At the the study of adsorption in HSE06+D4 (starting from r2SCAN's structures) level, the (021) surface of LiNiCu2 (Cmmm) shows a COOH adsorption energy (HSE06+D4) of -2.38 eV, a HSE06-D4 relative adsorption energy ΔΔE_ads(COOH − HCOO) of 0.32 eV and a HCOO adsorption energy (HSE06+D4) of -2.70 eV.
At the the study of adsorption in HSE06+D4 (starting from r2SCAN's structures) level, the Li₃CuAg₄(100) surface (I4/mmm, no. 139) shows a COOH adsorption energy (HSE06+D4) of -1.31 eV, a HSE06-D4 relative adsorption energy ΔΔE_ads(COOH − HCOO) of 1.43 eV and a HCOO adsorption energy (HSE06+D4) of -2.74 eV.
According to the study of adsorption in HSE06+D4 (starting from r2SCAN's structures), the CsAg(0001) surface (R-3m, no. 166) has a COOH adsorption energy (HSE06+D4) of -1.22 eV, a HSE06-D4 relative adsorption energy ΔΔE_ads(COOH − HCOO) of 1.84 eV and a HCOO adsorption energy (HSE06+D4) of -3.06 eV.
At the the study of adsorption in HSE06+D4 (starting from r2SCAN's structures) level, the (010) surface of NiP (Pbca) shows a COOH adsorption energy (HSE06+D4) of -1.14 eV.